atomic chlorine adsorbed on the Si(100)-(2×1) surface with one OH and one H per dimer, all OH groups on the same side of the dimer row, adsorbate density 0.85 nm^-2
functional: r²SCAN+rVV10
remark: a bond of the surface opens; some Bader basins are ill defined
net Bader charge on the adsorbate: -0.79 e

CHC(CH)N adsorbed on silicon-terminated CoSi2(111) after deposition of 16.1 at./nm² of silicon, 1.12 nm² of surface per periodic cell
functional: rev-vdW-DF2
net Bader charge on the adsorbate: -2.99 e
work function change on adsorption: -0.27 eV
highest harmonic wavenumber of the adsorbate: 3157 cm-1

InMe3 adsorbed on aminated monoclinic HfO2(001), with 3.8 bridging NH2 and 3.8 bridging OH per nm², not dissociated, surface concentration 0.95E14 cm-2
functional: r²SCAN+rVV10
remark: the surface is metastable, as it has a lower form
net Bader charge on the adsorbate: -0.05 e
vacuum level shift on adsorption: 0.60 eV

IrF(ads) on Ir(211)
functional: rev-vdW-DF2
net Bader charge on the adsorbate: -0.16 e
work function change on adsorption (one adsorbate per 1.09 nm²): 0.36 eV
highest harmonic wavenumber of the adsorbate: 599 cm-1

cyclic surface species cyclo[C(CC)CCHCHCH] on the mixed aluminum/iridium-terminated IrAl(110) face
functional: rev-vdW-DF2
net Bader charge on the adsorbate: -1.47 e
work function change on adsorption (one adsorbate per 1.02 nm²): -0.41 eV
highest harmonic wavenumber of the adsorbate: 3137 cm-1

O2(ads) on Ru(0001) precovered with cyclopentadienyl (Cp) groups at 1.3 per nm², 1.59 nm² of surface per periodic cell
functional: rev-vdW-DF2
remark: an adsorbed state may be short-lived; it may split as it lands
net Bader charge on the adsorbate: -0.94 e
work function change on adsorption: 0.15 eV
highest harmonic wavenumber of the adsorbate: 570 cm-1

adsorbed SiCl2I on the Mo–Si-terminated t-MoSi2(110) surface (t = tetragonal)
functional: rev-vdW-DF2
net Bader charge on the adsorbate: -0.58 e
work function change on adsorption (one adsorbate per 1.25 nm²): 0.45 eV
highest harmonic wavenumber of the adsorbate: 505 cm-1

SiCl2 adsorbed on amorphous SiO2 with 4.1 OH per nm², coverage 0.69 per nm², intact
functional: r²SCAN+rVV10
remark: one small patch, and a learned potential made the glass; the surface is metastable, as it has a lower form; at best metastable, as a reacted form is lower in r2SCAN+rVV10
net Bader charge on the adsorbate: 0.06 e
vacuum level shift on adsorption: 0.51 eV

cyclic surface species cyclo[C(CH2CH3)(SiH)CHCHCHCH] on the mixed nickel/silicon-terminated NiSi(111) face
functional: rev-vdW-DF2
remark: the surface itself rearranges
net Bader charge on the adsorbate: -0.99 e
work function change on adsorption (one adsorbate per 1.16 nm²): -0.50 eV
highest harmonic wavenumber of the adsorbate: 3098 cm-1

RuH(PF3)* on mixed Ru/Si-terminated RuSi(110) (CsCl structure)
functional: rev-vdW-DF2
net Bader charge on the adsorbate: -0.84 e
work function change on adsorption (one adsorbate per 0.97 nm²): 0.26 eV
highest harmonic wavenumber of the adsorbate: 1457 cm-1

CH3CC adsorbed on the Al-terminated θ-CuAl2(001) surface
functional: rev-vdW-DF2
remark: the surface itself rearranges
net Bader charge on the adsorbate: -2.41 e
work function change on adsorption (one adsorbate per 1.46 nm²): -0.08 eV
highest harmonic wavenumber of the adsorbate: 2980 cm-1

Zr(NMe2)4 adsorbed on Si0.5Ge0.5(100)-(2×1), with one H on each dimer atom, not dissociated, surface concentration 0.82E14 cm-2
functional: r²SCAN+rVV10
remark: one random arrangement of the alloy
net Bader charge on the adsorbate: 0.01 e
vacuum level shift on adsorption: -0.24 eV

ring-C5 adsorbed on Rh(211), ring-C5: a ring of bare carbon atoms
functional: rev-vdW-DF2
remark: the surface itself rearranges
net Bader charge on the adsorbate: -0.95 e
work function change on adsorption (one adsorbate per 1.07 nm²): -0.11 eV
highest harmonic wavenumber of the adsorbate: 1044 cm-1

Ru(EtCp)2 adsorbed on Al-terminated RuAl(100) precovered with 14.9 Al per nm², 1.61 nm² of surface per periodic cell
functional: rev-vdW-DF2
remark: the layer is metastable
net Bader charge on the adsorbate: -0.13 e
work function change on adsorption: -0.32 eV
highest harmonic wavenumber of the adsorbate: 3147 cm-1

CH3CH2CH2CH2 adsorbed on Al-terminated Al3Ti(110)
functional: rev-vdW-DF2
net Bader charge on the adsorbate: -0.74 e
work function change on adsorption (one adsorbate per 1.4 nm²): -0.01 eV
highest harmonic wavenumber of the adsorbate: 2995 cm-1

CCHCHCHC adsorbed on Pt(111)
functional: rev-vdW-DF2
net Bader charge on the adsorbate: -0.26 e
work function change on adsorption (one adsorbate per 1.29 nm²): -0.76 eV
highest harmonic wavenumber of the adsorbate: 3090 cm-1

butanal adsorbed on β-Si3N4(0001) with 6.0 F and 6.0 NH per nm², not dissociated, surface concentration 0.67E14 cm-2
functional: r²SCAN+rVV10
net Bader charge on the adsorbate: 0.04 e
vacuum level shift on adsorption: -0.68 eV

adsorbed WF6 on clean InP(110), not dissociated, surface concentration 0.68E14 cm-2
functional: r²SCAN+rVV10
net Bader charge on the adsorbate: -0.54 e
vacuum level shift on adsorption: 0.41 eV

ethanol on the clean Al(111) surface, not dissociated, surface concentration 0.91E14 cm-2
functional: r²SCAN+rVV10
remark: some Bader basins are ill defined
net Bader charge on the adsorbate: -0.11 e

SiF2I adsorbed on Si-terminated t-WSi2(112)
functional: rev-vdW-DF2
remark: some starts fell apart, so it may be short-lived
net Bader charge on the adsorbate: -0.27 e
work function change on adsorption (one adsorbate per 1.24 nm²): 0.43 eV
highest harmonic wavenumber of the adsorbate: 877 cm-1

CH3NH on Si-terminated TaSi2(10-12)
functional: rev-vdW-DF2
net Bader charge on the adsorbate: -0.70 e
work function change on adsorption (one adsorbate per 1.53 nm²): -0.48 eV
highest harmonic wavenumber of the adsorbate: 3324 cm-1

Mo(NtBu)2(NMe2)2 adsorbed on amorphous Al2O3 with 7.2 OH per nm², coverage 0.45 per nm², intact
functional: r²SCAN+rVV10
remark: one small patch, and a learned potential made the glass; the surface is metastable, as it has a lower form; at best metastable, as a reacted form is lower in r2SCAN+rVV10; a bond of the surface opens
net Bader charge on the adsorbate: 0.06 e
vacuum level shift on adsorption: -0.83 eV

Ti(CH3CH(CH3)O)3N adsorbed on N/Ti-terminated TiN(100)
functional: rev-vdW-DF2
net Bader charge on the adsorbate: -1.32 e
work function change on adsorption (one adsorbate per 1.34 nm²): -0.06 eV
highest harmonic wavenumber of the adsorbate: 3021 cm-1

CH3C(O)N adsorbed on Ni(111)
functional: rev-vdW-DF2
net Bader charge on the adsorbate: -0.81 e
work function change on adsorption (one adsorbate per 0.85 nm²): -0.65 eV
highest harmonic wavenumber of the adsorbate: 3065 cm-1

CH2CHCH adsorbed on Si/Ti-terminated C54-TiSi2(131) (axes a < b < c)
functional: rev-vdW-DF2
net Bader charge on the adsorbate: -1.27 e
work function change on adsorption (one adsorbate per 1.11 nm²): -0.12 eV
highest harmonic wavenumber of the adsorbate: 3134 cm-1

H atom adsorbed on Mo(110) at an O precoverage of 6.2 nm⁻², 1.12 nm² of surface per periodic cell
functional: rev-vdW-DF2
net Bader charge on the adsorbate: -0.41 e
work function change on adsorption: 0.03 eV
highest harmonic wavenumber of the adsorbate: 1247 cm-1

CF2(ads) on clean Ta(110), not dissociated, surface concentration 0.81E14 cm-2
functional: r²SCAN+rVV10
remark: at best metastable, as a reacted form is lower in r2SCAN+rVV10
net Bader charge on the adsorbate: -1.18 e
work function change on adsorption: -0.09 eV

Ni(CH3CH(CH2)NCHCHNCH(CH3)CH3) adsorbed on Ni-terminated δ-Ni2Si(100) (axes b < a < c)
functional: rev-vdW-DF2
net Bader charge on the adsorbate: -0.99 e
work function change on adsorption (one adsorbate per 1.57 nm²): -0.80 eV
highest harmonic wavenumber of the adsorbate: 3051 cm-1

H2S on hydroxylated β-Ga2O3(010) with 5.8 μ1-OH and 5.8 bridging OH per nm², not dissociated, surface concentration 0.73E14 cm-2
functional: r²SCAN+rVV10
net Bader charge on the adsorbate: 0.08 e
vacuum level shift on adsorption: -0.09 eV

NH3 on the clean bixbyite Y2O3(111) surface, not dissociated, surface concentration 0.52E14 cm-2
functional: r²SCAN+rVV10
net Bader charge on the adsorbate: 0.01 e
vacuum level shift on adsorption: -0.30 eV

CH3C(CH3)CH3_ad on N-term. ε-TaN(10-11)
functional: rev-vdW-DF2
net Bader charge on the adsorbate: -0.46 e
work function change on adsorption (one adsorbate per 1.12 nm²): -0.42 eV
highest harmonic wavenumber of the adsorbate: 3023 cm-1

InCl3 adsorbed on hydroxylated wurtzite ZnO(10-10), with 3.0 terminal OH, 3.0 bridging OH and 3.0 H2O per nm², coverage 0.75 per nm², intact
functional: r²SCAN+rVV10
remark: a bond of the surface opens
net Bader charge on the adsorbate: -0.15 e
vacuum level shift on adsorption: 1.22 eV